First-principles data

tetragonal BaPdAgSb2 (space group P4/nmm, tetragonal) / vdW-DF-cx / density of states within about 0.4 eV of the Fermi level 0.361 states/eV per atom
tetragonal PtSiGe (space group P4/mmm, tetragonal), m/n superlattice, m = 2, n = 2 / OFR2 / density of states within about 0.4 eV of the Fermi level 0.348 states/eV per atom
NiSiGe (space group P4/mmm), 2 + 2 superlattice / r²SCAN / density of states within about 0.4 eV of the Fermi level 0.290 states/eV per atom / shear modulus (Hill average) 42.86 GPa / Young's modulus (Hill average) 116.5 GPa / Poisson's ratio (Hill average) 0.359 / longitudinal speed of sound in a polycrystal 5.593 km/s / transverse speed of sound in a polycrystal 2.624 km/s
orthorhombic CeGdNiZn3 (space group Pmm2, orthorhombic), m/n superlattice, m = 1, n = 1 / v2-sregTM / density of states within about 0.4 eV of the Fermi level 1.331 states/eV per atom / spin polarisation near the Fermi level 21.49 % / largest spin moment on one atom 6.868 μB
tetragonal Ca4LaLuGe2N2 (space group P4/mmm, tetragonal), m/n superlattice, m = 1, n = 1 / BLYP / density of states within about 0.4 eV of the Fermi level 0.085 states/eV per atom
Co2AlGaGe2 (space group Pmc21), 1 + 1 superlattice / BEEF-vdW / density of states within about 0.4 eV of the Fermi level 0.609 states/eV per atom
hexagonal CdTe (space group P63/mmc, hexagonal) / r²SCAN / density of states within about 0.4 eV of the Fermi level 0.279 states/eV per atom
tetragonal Fe2PtPdSiGe (space group P4mm, tetragonal), m/n superlattice, m = 1, n = 1 / rSCAN / density of states within about 0.4 eV of the Fermi level 0.524 states/eV per atom / spin polarisation near the Fermi level -65.85 % / largest spin moment on one atom 2.198 μB